Simulation summary

DFT (PBEsol) run on CuGe2As3 (space group Cc, no. 9), (010) surface finished: surface energy γ = 0.72 J/m^2
r2SCAN meta-GGA run on FeSi-type RuSi (space group P213, no. 198), (210) surface finished: surface energy γ = 2.45 J/m^2
r2SCAN meta-GGA run on Ti3Al2 (space group R-3m), (20-25) surface finished: surface energy γ = 2.00 J/m^2
r2SCAN meta-GGA run on Fe3B4 (space group Immm, no. 71), (112) surface finished: surface energy γ = 1.90 J/m^2